cluster of 5 Pd atoms on a WSe2 monolayer, most stable configuration found, no reaction with the surface | r²SCAN+rVV10 (remark: this method missed its lab check; this method wrongly makes the bulk metal magnetic) | energy per atom relative to the bulk metal: 1.76 eV
a shorted capacitor of polar (Pca21) ZrO2 (001) between Ag(111) electrodes, 8 cation planes thick, fcc Ag strained to fit the film, abrupt single-domain model, polarization counted from cubic fluorite, planes counted from the interface that the polarization points away from | r²SCAN+rVV10 (remark: not checked against measurements; the electrode is strained by up to 5.3%) | mean cation Bader charge in cation plane 7: 2.68 e | mean cation Bader charge in cation plane 8: 2.51 e
gas-phase dissociation IrCp(C2H4)(CO) → Ir(C2H4)(CO) + Cp | ωB97M-V//ωB97X-D3(BJ) (remark: not checked against measurements) | bond dissociation energy at 0 K: 4.09 eV
bromine–rubidium neutral-atom pair in isolation, zero of energy at infinitely separated atoms, lowest electronic state obtained | scalar-relativistic LDA (remark: not checked against measurements) | interaction energy (1.3 Å apart): 54.72 eV | interaction energy (1.4 Å apart): 38.09 eV | interaction energy (1.5 Å apart): 26.83 eV | interaction energy (1.6 Å apart): 18.76 eV | interaction energy (1.8 Å apart): 7.633 eV | interaction energy (2 Å apart): 1.568 eV